Calculated properties

Q: What does r²SCAN give for orthorhombic ZnPt<sub>2</sub>Mg<sub>2</sub>Si (#72)?
A: The small-sphere absorption in water over the 400–700 nm range is 22 μm²/μm³ and the small-sphere absorption in water over the 700–1350 nm range is 3.9 μm²/μm³.